Computed values

crystal, space group, case, method, remark, result
H-Ge(111) surface with each top Ge atom singly terminated, -, "etch step (*Ge)SiH3 → *GeH + SiH2(g) (SiH2 leaving), 1.25 nm² surface cell", HSE06-D3(BJ)//r2SCAN+rVV10, "its k-points omit Γ, so the gap may be too wide", "calculated pre-reaction bandgap of the thin slab with surface states 1.82 eV; E_HOMO (slab, before reaction, vs. vacuum) -4.86 eV; vacuum-referenced lowest unoccupied eigenvalue of the slab prior to the step -3.05 eV; calculated band gap E_g of the thin slab after reaction (surface states included, any gas-phase product removed) 1.82 eV; position of the slab's highest occupied electronic level after the step and loss of any gaseous product (vacuum level set to zero) -4.87 eV; slab LUMO energy vs. vacuum after reaction, with any gas-phase product removed -3.05 eV"
interstitial H in the Al2O3/Ge(001) interface region, -, "2.2 Å into the Ge from interface 2, the lower (001) face of Ge against Al2O3, bonded to 1 O at charge +1, bonded to 1 Ge at charge -1", HSE, one site in one model; one charge is only metastable; its depth differs with its charge; this method missed its lab check; includes rebonding, configuration-coordinate difference ΔQ between the +1 and -1 charge states 12.0 amu^½ Å
tetragonal (P42/nmc) ZrO2 with Nb on 6.25% of the cation sites and N on 3.12% of the anion sites, -, "stress-free, one quasi-random Zr30Nb2O62N2 cell", r2SCAN+rVV10, -, mean bond distance of Nb to its bonded neighbours 1.948 Å
monoclinic HfO2, P21/c, "La on Hf's site next to Nb on Hf's site, charge -1, spin 1/2, about C1 symmetry, nucleus: Hf with 7 O at 2.05 to 2.23 Å, 3.38 Å from the atom with the most spin", PBEsol on HSE06 geometries, -, Voronoi spin population of the atom 0.009 electrons
(0001)-oriented β-Si3N4 covered by NH2 and NH species at respective areal densities of 6.0 and 6.0 per nm², -, "etch step (*N)SnF3 + HCl(g) → *NH + SnClF3(g) (HCl breaking the last Sn-N back bond; once the site has reacted with 2 HF; Sn in place of the reacting Si atom; the site also has a dative bond to *NH; the site also has a dative bond to *NH2), 1.50 nm² surface cell", transition-state theory on rev-vdW-DF2//r2SCAN+rVV10, r2SCAN+rVV10 missed its lab check on barriers; a higher saddle may lie on the way; the products lie above the transition state; the saddle covers only a later part of the step, log10 of the reaction rate per free site in s⁻¹ from the gas phase at 1 Torr and 250 °C -1.1; log10 of the reaction rate per free site in s⁻¹ from the gas phase at 1 Torr and 600 °C 0.1
CdS, F-43m, "in tension along [110], other stresses relaxed", r²SCAN, -, true tensile stress at 15% strain 5.30 GPa; true tensile stress at 17.5% strain 5.48 GPa; true tensile stress at 20% strain 5.42 GPa; true tensile stress at 22.5% strain 4.61 GPa
a-In–Ga–Zn–O with cation ratio In:Ga:Zn = 1:3:6, -, "O atom (bonded to 1 Ga and 2 Zn; 3.61 Å from the defect) at interstitial H (charge -1; as a hydroxyl; nearest metals Zn at 2.4 Å, Ga at 2.4 Å, Ga at 2.6 Å, Ga at 2.8 Å and Zn at 3.1 Å)", LAK on r2SCAN geometries, "such values missed their lab check; a learned potential made the glass; metals trap two of the electrons, and in HSE06 such forms are almost never as stable as charge +1", ¹⁷O C_Q 3.92 MHz
amorphous In-Ga oxide (In:Ga = 2:1), -, "In atom (bonded to 5 O; 3.55 Å from the defect) at an O vacancy with one H 4.1 Å away (charge -1; as H on metal; the missing O was bonded to 1 In and 2 Ga; the metals nearest to the vacant site are In at 1.6 Å, In at 1.6 Å, In at 2.9 Å, In at 3.2 Å and Ga at 3.5 Å)", r²SCAN, "such values missed their lab check, which had only other elements; a learned potential made the glass; metals trap two of the electrons, and in HSE06 such forms are almost never as stable as charge +1", ¹¹⁵In quadrupole coupling C_Q (eQV_zz/h) -218 MHz; η (EFG) 0.68
gas-phase protolytic ligand exchange between NbCl5 and CH3C(O)OH forming Nb(CH3C(O)O)Cl4 and HCl, -, -, CCSD(T)//ωB97X-D3(BJ), "the same calculation in ωB97M-V missed its lab check on activation energies; its basis overbinds saddles with such heavy atoms, so the barrier is probably too low", activation enthalpy at 298 K relative to the separated reactants on the singlet surface -8.8 kJ mol⁻¹
"GaN(10-10), with one NH2 on each top Ga and one H on each top N", -, "band of the antisymmetric N-H stretch of weakly hydrogen-bonded NH2 bonded to Ga (4 modes per cell) at the reacting site before the step N-H* + HfCl4 → N-HfCl3* + HCl, 1.0 nm² cell", r2SCAN+rVV10, -, average interatomic distance in the bonds that stretch 1.017 Å; longitudinal interatomic force constant (Cartesian IFC) of the bond 40.3 eV/Å²
"indium gallium oxide (amorphous, 1 In per 2 Ga)", -, "O atom (neighbours Ga at 1.86 Å (which has 4 O), Ga at 1.91 Å (4 O), In at 2.16 Å (5 O)), quenched structure 1, no defects, broadening of 1 eV, energy axis shifted so the ZnO peak matches experiment", r2SCAN with half a core hole, such values missed their lab check; a learned potential made the glass, O K-edge XANES onset energy at σ = 0.25 Mb 532.46 eV; center of mass of the O K-edge XAS spectrum between 528 and 548 eV 538.78 eV; energy position of peak 1 of 3 in the O K-edge X-ray absorption near-edge structure 534.2 eV; absorption peak position E_peak at the O K edge (peak 2 of 3) 536.8 eV; oxygen K-edge NEXAFS peak position (3rd peak out of 3) 539.5 eV
amorphous ZrSiO4 network, -, "one triplet O2 molecule, at one cell's bottleneck, in a ring of 2 Zr, 3 Si and 5 O atoms, centred 1.89 Å from the nearest atom of the undisturbed glass, closest contact O to O 2.21 Å", rev-vdW-DF2 on r2SCAN+rVV10 geometries, not checked against measurements; a learned potential made the glass; the search can miss sites where the gas takes an electron or reacts, energy barrier for permeation from the gas phase to the highest saddle point on the most favourable path through the glass 2.12 eV; energy barrier for diffusion along the easiest path through the glass (highest point minus lowest-energy site) 1.81 eV
A-La2O3, -, "substitutional Zn on the La site, charge +2, spin 3/2, about C3v symmetry, nucleus: Zn with 4 O at 2.00 to 2.06 Å, part of the defect, 3.36 Å from the atom with the most spin", r2SCAN on HSE06 geometries, "a lower, rearranged state exists; the ground state is unsure; the isotropic part lacks core polarization", ⁶⁷Zn Fermi contact parameter a -2.10 MHz; ⁶⁷Zn anisotropic hyperfine constant b (A∥ = a + 2b) 0.06 MHz
wurtzite AlN, No. 186, "substitutional S on the N site, charge 0, spin 1/2, about Cs symmetry, nucleus: N with 4 Al at 1.85 to 1.90 Å, 3.29 Å from the atom with the most spin", r2SCAN on HSE06 geometries, -, ¹⁴N NQCC -0.18 MHz; Voronoi spin population of the atom 0.058 electrons
interstitial O near the interface of monoclinic HfO2(001) on amorphous SiO2, -, "2.1 Å into the monoclinic HfO2 from interface 1, bonded to 1 O at charge +2, bonded to 1 Hf + 2 Si at charge -2", HSE, one site in one model; the defect moves or rebonds away from this site, "total spin moment in charge state 0 0.00 μ_B; shortest bond length of the O atom, to Si, charge state 0 1.586 Å; IAO atomic charge of O for the defect in charge state 0 -0.84 e"
perovskite (SrZrO3)_8 cell with Y occupying 1 and Nb occupying 1 of the Zr positions, -, "most stable of the configurations tested, unstressed P-1 structure", r2SCAN+rVV10, not checked against measurements, average Sr–ligand bond length 2.663 Å; shortest nearest-neighbour bond length at Sr sites 2.443 Å; effective coordination number of Sr 7.6; maximum displacement of strontium atoms from their ideal sites 0.23 Å; average Zr–ligand bond length 2.098 Å; shortest nearest-neighbour bond length at Zr sites 2.047 Å